Computed values

Task: estimate the r²SCAN result for V2O5 (P-1).
Answer: electron polaron mass 9.9 m_e